Q: What does PBEsol on r2SCAN geometries give for Cd substituting for Ti at the I2 intrinsic stacking fault on (0001) in hexagonal titanium in P63/mmc, hexagonal (remark: not checked against measurements)?
A: The segregation energy at the site closest to the fault plane (negative = bound) is -0.307 eV.

Task: estimate the PBEsol on r2SCAN geometries result for substitutional Zr on the Rh site at the maximum of the generalized stacking fault energy (GSFE) curve for 1/6[11-2] slip on the (111) plane in cubic rhodium in Fm-3m, cubic (remark: not checked against measurements).
Answer: fault segregation energy on the r2SCAN ground-state site near the fault, not the most stable site in this method, negative means binding -0.146 eV

Task: estimate the HSE06 on r2SCAN geometries result for Ga_Zn at the (111) intrinsic stacking fault in cubic zinc sulfide in F-43m, cubic (in the q = +1 charge state) (remark: not checked against measurements).
Answer: dopant segregation energy at the site closest to the fault plane, taken from the side of the polar fault with the lower dopant energy, negative values meaning segregation is favored 0.009 eV and minimum segregation energy over sites near the planar fault, for the side of the polar fault on which the defect has the lower energy, negative if bound to the fault -0.007 eV

Q: What does PBEsol on r2SCAN geometries give for substitutional Se on the Pt site at the maximum of the generalized stacking fault energy (GSFE) curve for 1/6[11-2] slip on the (111) plane in cubic platinum in Fm-3m, cubic (remark: not checked against measurements; a lower structure may be missing)?
A: The segregation energy at the site closest to the fault plane (negative = bound) is -0.222 eV.

Q: What does PBEsol on r2SCAN geometries give for C_i at the I2 fault lying in the (0001) plane in hexagonal hafnium in P63/mmc, hexagonal (remark: not checked against measurements)?
A: The ΔE_seg, most favourable site in the fault, negative values favouring segregation is -0.106 eV.

Q: What does PBEsol on rescaled r2SCAN geometries (VASP) give for Cu substituting for Cd at the I2 intrinsic stacking fault on (0001) in hexagonal cadmium selenide in P63mc, hexagonal (in the q = -1 charge state) (remark: not checked against measurements; uncertain by about 0.01 eV from the potential step across the fault)?
A: The dopant segregation energy at the site closest to the fault plane, taken from the side of the polar fault with the lower dopant energy, negative values meaning segregation is favored is 0.003 eV and the minimum segregation energy over sites near the planar fault, for the side of the polar fault on which the defect has the lower energy, negative if bound to the fault is -0.001 eV.

Task: estimate the PBEsol on r2SCAN geometries result for Cr on W's site at the coherent twin boundary on (112) in W in Im-3m (remark: not checked against measurements; the guest's magnetic state differs between sites; this method finds another magnetic state).
Answer: segregation energy at the site closest to the fault plane (negative = bound) 0.090 eV and segregation energy at the lowest-energy site near the fault (negative = bound) -0.110 eV

Q: What does r2SCAN give for substitutional Cr on the Au site at the maximum of the generalized stacking fault energy (GSFE) curve for 1/6[11-2] slip on the (111) plane in cubic gold in Fm-3m, cubic (remark: not checked against measurements)?
A: The segregation energy at the site closest to the fault plane (negative = bound) is 0.067 eV, the segregation energy at the lowest-energy site near the fault (negative = bound) is 0.002 eV and the change in fault energy per 1% of sites, estimated for a dilute random solid solution is 2.4 mJ/m².

Q: What does RPBE on r2SCAN geometries give for Sc_Hf at the (111) CTB with a cation twin plane in cubic hafnium nitride in Fm-3m, cubic (remark: not checked against measurements)?
A: The segregation energy at the site closest to the fault plane (negative = bound) is 0.355 eV and the segregation energy at the lowest-energy site near the fault (negative = bound) is 0.000 eV.

Q: What does rev-vdW-DF2 give for Ru(10-11) with one Ru atom 2.3 Å below the surface replaced by Co (remark: this method missed its lab check on pure metals; its moment differs between functionals, so its structure may too; a lower magnetic state may have been missed; reference state: a lower magnetic state may have been missed)?
A: The energy of segregation from the corresponding site 4.4 Å deep to this site (negative if favorable) is 0.06 eV.

Q: What does PBEsol on r2SCAN geometries give for N_i at the I2 fault lying in the (0001) plane in hexagonal osmium in P63/mmc, hexagonal (remark: not checked against measurements)?
A: The ΔE_seg, most favourable site in the fault, negative values favouring segregation is -1.512 eV.

Task: estimate the rev-vdW-DF2 result for the Rh_Ni substitutional defect 0.7 Å beneath the Ni-terminated (100) surface of δ-Ni2Si (b < a < c setting) (remark: this method missed its lab check on pure metals).
Answer: energy of segregation from the corresponding site 3.8 Å deep to this site (negative if favorable) 0.04 eV

Q: What does r2SCAN (VASP) give for substitutional V on the C site at the (111) intrinsic stacking fault in cubic carbon in Fd-3m, cubic (in the q = +1 charge state) (remark: not checked against measurements; a lower structure may be missing)?
A: The segregation energy at the site closest to the fault plane (negative = bound) is -0.481 eV.

Q: What does r2SCAN (VASP) give for He in an interstitial site at the intrinsic (111) stacking fault in cubic silver in Fm-3m, cubic (remark: not checked against measurements)?
A: The ΔE_seg, most favourable site in the fault, negative values favouring segregation is -0.044 eV.